DFT results

At the LDA (VWN) level, IrRhZnAl in F-43m, cubic (-2.4% (110) biaxial strain, out-of-plane dimension fixed) shows a density of states within about 0.2 eV of the Fermi energy of 0.240 states/eV per atom and a Fermi velocity averaged over the Fermi surface of 9.329 10⁵ m/s.
At the HSE level, LaPdZn2Al in Imm2, orthorhombic shows a density of states within about 0.2 eV of the Fermi energy of 0.593 states/eV per atom.
At the r²SCAN level, BaMg2CdGa in I4mm, tetragonal shows a density of states within about 0.2 eV of the Fermi energy of 0.566 states/eV per atom, a direction-averaged Drude plasma frequency of 4.207 eV, a ħω_p,ab of 3.745 eV, a c-axis Drude plasma frequency of 5.005 eV, a direction-averaged ρλ of 18.09 10⁻¹⁶ Ω m² and a bulk resistivity × MFP, basal plane of 19.54 10⁻¹⁶ Ω m².
According to HSE, PdIn in Pnma has a density of states within about 0.2 eV of the Fermi energy of 0.292 states/eV per atom.
At the WC level, Ba2Ag in I4/mmm, tetragonal shows a density of states within about 0.2 eV of the Fermi energy of 1.057 states/eV per atom and a Fermi velocity averaged over the Fermi surface of 3.620 10⁵ m/s.
According to r2SCAN+SOC, η-AuSn4 in Ccce, orthorhombic ((010) biaxial strain, ε = +0.8%) has a density of states within about 0.2 eV of the Fermi energy of 0.417 states/eV per atom, an E_strain of 0.824 meV atom⁻¹ and an average in-plane stress (σ_xx + σ_yy)/2 (tensile > 0) of 0.545 GPa.
According to HSE, PtAg3 in Pm-3m (-1% uniaxial strain along [001]) has a density of states within about 0.2 eV of the Fermi energy of 0.255 states/eV per atom, a Fermi velocity averaged over the Fermi surface of 10.98 10⁵ m/s, an E_strain of 0.155 meV atom⁻¹ and a stress along the uniaxial loading direction (positive for tension) of -0.448 GPa.
At the optB88-vdW level, GeSb3 in R-3m, rhombohedral shows a density of states within about 0.2 eV of the Fermi energy of 0.365 states/eV per atom.